crystal	system	theory	cell spin magnetic moment [Bohr magnetons]	maximum atom-resolved spin moment [Bohr magnetons]
wolframite-type magnesium molybdate	Mo-site Ta, site fraction 1/4	r2SCAN	1	0.196